First-principles data

Ta2Al3Si (Fmmm) by DFT-LDA -> density of states within about 0.2 eV of the Fermi energy 0.329 states/eV per atom
CoPdAg2In (P3m1), (0001) biaxial strain, ε∥ = +2.4%, ε⊥ = 0 by DFT-LDA -> density of states within about 0.2 eV of the Fermi energy 1.387 states/eV per atom, spin polarisation in the vicinity of the Fermi level -72.60 %, largest local magnetic moment (spin contribution) 1.762 μ_B
C54-titanium disilicide, +2.4% uniaxial deformation along [100] by r²SCAN -> density of states within about 0.2 eV of the Fermi energy 0.340 states/eV per atom, E_strain 7.589 meV/atom, σ (uniaxial, tension positive) 6.885 GPa
Zr4GeSi (I422) by r²SCAN -> density of states within about 0.2 eV of the Fermi energy 0.444 states/eV per atom, intraband plasma frequency ωp (isotropic average) 3.612 eV, bare in-plane plasma frequency ωp,ab 2.859 eV, Drude plasma frequency for light polarized along c 4.774 eV, direction-averaged ρλ 18.56 10⁻¹⁶ Ω m², basal-plane resistivity scaling figure of merit (ρ0λ) 26.75 10⁻¹⁶ Ω m²
Sc3Pd2Mg (P4/mmm), same cell size and shape as Sc3Pd2Zn by r2SCAN+rVV10 (remark: doubtful: the average over energy may be far from the value at the Fermi level itself, and can even change the other way) -> density of states within about 0.2 eV of the Fermi energy 0.580 states/eV per atom
Hf2NbTiN4 (Pmm2) by optB86b-vdW -> density of states within about 0.2 eV of the Fermi energy 0.358 states/eV per atom
AgNi2Sn (P4/mmm) by AM05 -> density of states within about 0.2 eV of the Fermi energy 0.642 states/eV per atom, mean carrier speed at the Fermi energy 3.545 10⁵ m/s
Tl4SbBi3 (P-43m) by GGA-PBEsol -> density of states within about 0.2 eV of the Fermi energy 0.187 states/eV per atom
Ru7Ir (Cmm2) by r²SCAN -> density of states within about 0.2 eV of the Fermi energy 0.753 states/eV per atom
V3Mo2 (R-3m), at 6 GPa by HSE -> density of states within about 0.2 eV of the Fermi energy 0.542 states/eV per atom
Y2SiTe (I41/amd), same cell size and shape as Y2SiSe by LAK -> density of states within about 0.2 eV of the Fermi energy 0.138 states/eV per atom
InSb (P21/m) by r²SCAN (remark: doubtful) -> density of states within about 0.2 eV of the Fermi energy 0.399 states/eV per atom, mean carrier speed at the Fermi energy 10.11 10⁵ m/s, intraband plasma frequency ωp (isotropic average) 7.703 eV, direction-averaged ρλ 10.89 10⁻¹⁶ Ω m²
Ti7GaN2 (Fm-3m) by MS1 -> density of states within about 0.2 eV of the Fermi energy 1.011 states/eV per atom
Zn2PtAg (P4/mmm) by DFT-LDA -> density of states within about 0.2 eV of the Fermi energy 0.290 states/eV per atom
Pd7Ag (Fm-3m) by HSE12s (remark: doubtful) -> density of states within about 0.2 eV of the Fermi energy 1.322 states/eV per atom
La2AgAuIn2Ga4 (C2), -0.8% (001) biaxial strain by r2SCAN-L -> density of states within about 0.2 eV of the Fermi energy 0.316 states/eV per atom
Ta2SiB (P63/mmc), on the lattice of Ta2GaB by HSE -> density of states within about 0.2 eV of the Fermi energy 0.266 states/eV per atom
Ti3W3Si4 (Amm2) by HSE -> density of states within about 0.2 eV of the Fermi energy 0.457 states/eV per atom
Ag3ZnIn2 (P4/mmm) by rMS-RPBEl -> density of states within about 0.2 eV of the Fermi energy 0.280 states/eV per atom
Mn2InB2 (Cmmm) by BEEF-vdW -> density of states within about 0.2 eV of the Fermi energy 0.686 states/eV per atom
TiAgB (Cmcm), -2.4% (100) biaxial strain by r²SCAN -> density of states within about 0.2 eV of the Fermi energy 0.340 states/eV per atom, mean in-plane stress (negative in compression) -7.157 GPa
Mg3YAu4 (P4/mmm) by OFR2 -> density of states within about 0.2 eV of the Fermi energy 0.411 states/eV per atom
BaSrPt2Ge6 (Amm2) by HSE -> density of states within about 0.2 eV of the Fermi energy 0.287 states/eV per atom
Rh5Ge3 (Cmmm), on the lattice of Rh5Sn3 by HSE -> density of states within about 0.2 eV of the Fermi energy 0.350 states/eV per atom
Pb3As4 (P-43m) by rev-vdW-DF2 -> density of states within about 0.2 eV of the Fermi energy 0.192 states/eV per atom, Hill-averaged shear modulus GH 14.36 GPa, polycrystalline Young's modulus (Hill) 37.06 GPa, C11 43.23 GPa, C12 22.53 GPa, C44 17.89 GPa
Au3Pd (P63/mmc) by vdW-DF-cx -> density of states within about 0.2 eV of the Fermi energy 0.306 states/eV per atom
SrYAl4 (F-43m) by HSE12s+SOC -> density of states within about 0.2 eV of the Fermi energy 0.477 states/eV per atom
zinc-blende cobalt mononitride by GGA-PBEsol -> density of states within about 0.2 eV of the Fermi energy 0.709 states/eV per atom, mean carrier speed at the Fermi energy 5.041 10⁵ m/s
Co2PdSn4 (R-3m), +2.25% (0001) biaxial strain by r2SCAN+SOC -> density of states within about 0.2 eV of the Fermi energy 0.642 states/eV per atom, E_strain 10.76 meV/atom, mean in-plane stress (negative in compression) 3.980 GPa
NiAs-type PtSn, -0.75% (0001) biaxial strain by HISS -> density of states within about 0.2 eV of the Fermi energy 0.280 states/eV per atom, mean carrier speed at the Fermi energy 13.43 10⁵ m/s, E_strain 2.156 meV/atom, mean in-plane stress (negative in compression) -2.128 GPa
MgCuPdZn (F-43m) by rSCAN -> density of states within about 0.2 eV of the Fermi energy 0.311 states/eV per atom, mean carrier speed at the Fermi energy 11.09 10⁵ m/s
C15 TaV2 (Fd-3m), +1.6% (111) biaxial strain by r²SCAN -> density of states within about 0.2 eV of the Fermi energy 1.432 states/eV per atom, E_strain 2.667 meV/atom, mean in-plane stress (negative in compression) 2.683 GPa